wurtzite aluminum nitride, O substituting for N paired with O substituting for N, charge +1, spin 1/2, about Cs symmetry, nucleus: Al with 2 N at 1.88 to 1.91 Å and 2 O at 1.99 to 2.00 Å, with the most spin | r2SCAN on HSE06 geometries (remark: this charge is never the stable one) | ²⁷Al CQ: 12.9 MHz | spin density integrated over the atom's Voronoi cell: 0.261 electrons
pristine (101) facet of anatase TiO2, surface Ti atom (bonded to 5 O, and to I of the adsorbate; 0.8 Å below the adsorbate-free surface's top heavy atom; one of 2 alike) beside intact adsorbed SiH2I2, θ = 0.86 nm⁻² | r2SCAN+rVV10 (remark: at best metastable, as a reacted form is lower) | Ti-O bond length (min): 1.79 Å | Ti-O bond length (max): 2.03 Å | r(Ti_surf–I_ads): 3.28 Å
corundum-type gallium(III) oxide, vanadium substituting for Ga, atoms exchanged with reservoirs of the pure elements | HSE06 hybrid DFT (remark: a hybrid suits this metal reservoir poorly; not checked against measurements) | defect formation energy with EF halfway between the VBM and CBM: -2.34 eV | lowest-formation-energy charge state at midgap: 1 e | defect formation energy of the +2 charge state for EF at the valence band edge: -6.47 eV | defect formation energy of the +1 charge state for EF at the valence band edge: -4.66 eV | defect formation energy of the 0 charge state for EF at the valence band edge: -2.02 eV | defect formation energy of the -1 charge state for EF at the valence band edge: 2.59 eV
TaN (tantalum mononitride) (P-62m), Sn solute, element-rich limits at μi = μi(pure element) or where a vacancy formation energy reaches zero, other compounds neglected | PBEsol on r2SCAN geometries (remark: the same calculation in r2SCAN missed its lab check; may not be converged with the cell's size; this route is in doubt) | activation energy for Ta-vacancy-mediated diffusion at equilibrium under Ta-rich conditions, referenced to the most stable site: 7.67 eV | activation energy for Ta-vacancy-mediated diffusion at equilibrium under N-rich conditions, referenced to the most stable site: 4.98 eV
rutile TiO2 with 1 Zn for Ti and 2 F for O in 16 formula units, lowest arrangement found, stress-free, space group C2/m, the ideal rutile cell's axes a ≤ b, single domain at 0 K and fixed strain | r2SCAN+rVV10 with PBEsol's Born charges and ε∞ (remark: this method missed its lab check; functionals disagree on whether it's polar; undoped rutile TiO2 comes out much too soft) | effective dielectric constant along the c axis over a ±1 MV/cm field range: 232 | induced polarisation along the c axis at 1 MV/cm: 20.45 μC/cm² | energy storage density at 1 MV/cm along c: 7.85 J/cm³
one sulfur atom introduced into the amorphous MoN structure, in one cell, at the most stable site, with nearby atoms Mo 2.32, Mo 2.41, Mo 2.53, Mo 2.58, N 2.63, N 2.64 Å away | r2SCAN meta-GGA (remark: a most stable site has a host atom moved to another place, and a lower one may have been missed; a learned potential made the glass) | Bader charge on S: -0.80 e | estimated partial volume per S atom: 11.7 Å^3 | maximum atomic displacement in the host (occurring for N): 2.95 Å
pristine GaAs(110), surface Ga atom (bonded to 3 As, and to Cl and Zr of the adsorbate; 0.6 Å below the adsorbate-free surface's top heavy atom) beside intact adsorbed ZrCl4, θ = 0.74 nm⁻² | HSE06 ΔSCF on r2SCAN+rVV10 geometries (remark: its lab check passed, but had no case like this) | gallium 2p3/2 core-electron binding energy shift (ΔCEBE) from the same level in the substrate: 0.29 eV
α-Al2O3(0001) (hydroxylated, bridging OH: 15.3 nm⁻²), band of the Al-O stretch of OH bonded to two Al and Ru (2 modes per cell) at the reacting site after the step O-H* + Ru(EtCp)2 → O-Ru(EtCp)* + EtCpH, slab model with a cell area of 1.4 nm² | r2SCAN+rVV10 (remark: not checked against measurements; the product may have lower forms; less sure, as it couples to atoms that were held) | out-of-plane IR intensity per cell: 64 km/mol
the reaction SiHC(CH3)(NCH3)2* → Me-amd* + SiH* on Ni(111), Me-amd: N,N'-dimethylacetamidinate | harmonic transition-state theory on r2SCAN+rVV10//rev-vdW-DF2 (remark: the same calculation in rev-vdW-DF2 missed its lab check on barriers) | log10 of the forward rate coefficient in s⁻¹ at 200 °C: 12.5 | log10 of the forward rate coefficient in s⁻¹ at 300 °C: 12.5 | log10 of the forward rate coefficient in s⁻¹ at 400 °C: 12.6 | log10(k_rev/s⁻¹) at 300 °C, per site at unit coverages: -1.3
amorphous Ta48N12O40, melt-quenched, atoms at rest | PBEsol + Kubo-Greenwood (remark: the same calculation in r2SCAN missed its lab check on glasses; the true value may be far higher, owing to localization; not fully relaxed; a learned potential made the glass) | residual (temperature-independent) part of the resistivity: 549 μΩ-cm
amorphous multicomponent oxide with In, Ga and Zn cations in a mole ratio of 2:3:1, Ga atom (neighbours O at 1.82, 1.82, 1.85 and 1.88 Å; nearest metal Zn at 2.95 Å; 2.29 Å from the defect) at interstitial H (charge +1; as a hydroxyl; nearest metals Ga at 2.3 Å, Ga at 2.5 Å, Ga at 2.5 Å, Ga at 2.9 Å and Zn at 3.0 Å) | r2SCAN ΔSCF (remark: not checked against measurements; a learned potential made the glass; includes a lasting rearrangement of the glass; without the cell's charged background, about 0.2 eV higher per unit of positive charge) | core-electron binding energy shift ΔCEBE of Ga 2p from the Ga mean in the defect-free film: 0.57 eV
one Ar atom on free-standing graphene with a divacancy rebuilt as three pentagons and three heptagons | rev-vdW-DF2 on r2SCAN+rVV10 geometries (remark: r2SCAN+rVV10 missed its lab check on the few such cases measured) | physisorption energy E_phys (negative if exothermic): -0.093 eV
amorphous In-Zn oxide (In:Zn = 1:2), O atom (bonded to 1 In and 3 Zn; to 1 In and 2 Zn without the defect; 2.84 Å from the defect) at an O vacancy holding two H (charge 0; as two H on metals; the missing O was bonded to 2 In and 1 Zn; nearest metals Zn at 1.8 Å, In at 1.9 Å, In at 2.4 Å, In at 3.1 Å and Zn at 3.6 Å) | LAK on r2SCAN geometries (remark: such values missed their lab check; a learned potential made the glass) | electric quadrupole coupling constant C_Q of the O-17 nucleus: 3.30 MHz
CH3C(CH3)O on the (111) surface of platinum | detailed balance with unit sticking on r2SCAN+rVV10//rev-vdW-DF2 (remark: the same calculation in rev-vdW-DF2 missed its lab check on binding energies) | common logarithm of the desorption rate coefficient k_des in s⁻¹ at 200 °C: 8.0 | common logarithm of the desorption rate coefficient k_des in s⁻¹ at 300 °C: 9.5 | common logarithm of the desorption rate coefficient k_des in s⁻¹ at 400 °C: 10.5
third transition state in the aqueous cleavage of the B-O bond of B(OH)2-OSi(OH)3 (a cluster model of borosilicate glass) by HF, 4 further explicit waters, etchant at 1 mol/L, associative path; at this point: B-O breaks | ωB97M-V/SMD//B3LYP-D4 | bond order (Wiberg) of the B–O linkage to the departing fragment: 0.31 | IAO charge on the central B atom: 0.99 e | q_IAO(leaving O): -0.83 e
Cu (copper) (Fm-3m), ordered Zn-for-Cu substitution (1 per 16 Cu sites), neutral Im-3m Cu15Zn cell, [110] uniaxial tensile loading, all other stresses relaxed to zero | DFT (PBEsol) | true tensile stress at 10% strain: 4.78 GPa